| Crystal | Symmetry | System | experiment | Functional | Remark | Result |
|---|---|---|---|---|---|---|
| MnP-type nickel monosilicide | No. 62 | - | - | WC | - | near-Fermi-level density of states (DOS, window half-width ≈ 0.2 eV) 0.287 states/eV per atom |
| hafnium titanate (HfTiO₄) | No. 18 | (010) face, 5.1-Å-thick slab | - | PET-OMat-S (machine-learned potential) | - | surface formation energy 0.99 J m⁻² |
| intermetallic Nb₂VSn | No. 40 | - | - | PET-OMat-S (machine-learned potential) | - | bulk modulus B 140 GPa |
| 2H-silicon carbide(101̄0) surface | No. 186 | 10.7 Å slab, dangling bonds saturated with H | bulk SiC (3C, F-43m): smallest direct gap 5.8 eV (X5v-X1c critical point transition, assigned with band calculation, reflectivity) | HSE06@PBE | - | theoretical direct gap Eg,dir 4.061 eV |
| Li₃PSSe₃ | No. 8 | - | - | SevenNet-0+D3(BJ) (machine-learned potential) | - | bulk modulus B 25 GPa |
| lithium zirconium molybdenum oxide Li₂ZrMoO₆ | No. 148 | - | - | MACE-MPA-0 (machine-learned potential) | - | stiffness matrix element C44 85.08 GPa; isotropic Poisson ratio (VRH) 0.250; polycrystalline longitudinal elastic wave velocity vl 7.251 km s⁻¹; transverse acoustic velocity vT in polycrystalline form 4.186 km s⁻¹; elastic Debye temperature θD 615.6 K |
| 24H-CdI2 | P3m1 | sheet, 1 layer | - | CHGNet 0.3.0+D3(BJ) (machine-learned potential) | - | cleavage energy 0.22 J m⁻² |
| cobalt nickel silicide Co₃Ni₂Si₁₀ | No. 12 | (100) face, 10.9-Å-thick slab | - | DFT-r2SCAN | - | surface formation energy 2.08 J m⁻² |
| ZrHf3O8 | Cmmm | (010) surface, 10.4 Å film | - | DFT (LDA) | - | ionization potential 7.32 eV |
| cadmium mercury sulfide CdHgS₂ | No. 31 | (100) face, 6.3-Å-thick slab | - | DFT-r2SCAN | - | conduction band minimum below the vacuum level 4.16 eV |
| tin germanide SnGe₃ | No. 156 | (112̄0) face, 4.2 Å slab, dangling bonds saturated with H | - | DFT-r2SCAN | - | theoretical electronic band gap 2.84 eV |
| sodium bismuth hydride NaBiH₆ | No. 148 | Bi_Na× center, in-plane strain: -1.5% biaxial, plane: (0001), cell size: 32 atoms, μi = μi(pure element) | - | revPBE+D3(BJ) | doubtful: it relaxed to a cell whose proportions differ from the given one's by over 8% | energy of formation 1.44 eV |
| As₂BeGe | No. 160 | Si_Ge center, substituted fraction x = 1/7 | - | DFT-PBEsol | doubtful: it includes the strain energy of another functional's geometry | ΔE_sub -0.14 eV |
| hafnium tin oxide HfSn₃O₈ | No. 65 | Bi_Sn center (site 1 of 2), substituted fraction x = 1/6 | - | rSCAN | doubtful | net spin magnetization integrated over the cell 0.439 Bohr magnetons; highest spin magnetic moment among all atomic sites 0.075 Bohr magnetons |
| intermetallic TaMo | No. 166 | Mo_Ta× center (next to 2 Mo and 6 Ta), 32-atom supercell | - | DFT-r2SCAN | - | mean radial displacement of the defect's first coordination shell (positive outward) -0.028 angstrom; max. displacement of host atoms 0.033 angstrom |
| As₅Ga₄In₂P | No. 8 | - | - | SevenNet-l3i5 (machine-learned potential) | - | polycrystalline longitudinal elastic wave velocity vl 4.366 km s⁻¹; transverse acoustic velocity vT in polycrystalline form 2.428 km s⁻¹; elastic Debye temperature θD 274.9 K |
| RuRhAl2 | P4/mmm | (110) surface, 10.5 Å film | - | PET-OMat-S (machine-learned potential) | - | surface formation energy 2.05 J m⁻² |
| CGe₃Si₄ | No. 38 | C_Si× center (next to 4 Ge), 32-atom supercell | - | DFT-PBEsol | - | mean radial displacement of the defect's first coordination shell (positive outward) -0.293 angstrom; max. displacement of host atoms 0.305 angstrom |
| tin (Sn) | - | (110) thin film, thickness ≈ 12 Å, Ge substituted for the outermost Sn | - | DFT (LDA) | - | WF 4.58 eV |
| hafnium titanium silicide HfTiSi₂ | No. 11 | - | - | DFT-PBE | - | near-Fermi-level density of states (DOS, window half-width ≈ 0.2 eV) 0.282 states/eV per atom |
| intermetallic Ni₂CuAl(110) surface | No. 25 | 8.3-Å-thick slab | - | DFT-PBE | - | near-Fermi-level density of states (DOS, window half-width ≈ 0.2 eV) 0.638 states/eV per atom |
| Ga6AlAs6Sb | P1 | neutral Ga vacancy (site 2 of 6), 28-atom cell, from the pure elements | - | DFT-PBEsol | doubtful | energy of formation 3.13 eV |
| magnesium zinc aluminum oxide MgZnAl₄O₈ | No. 216 | - | - | DFT-PBE | - | volume per atom 9.8 A^3/atom |
| cubic Cs3AlF6 | Fm-3m | (110) surface, 6.5 Å film | - | PBE0@PBE | - | theoretical electronic band gap 7.50 eV |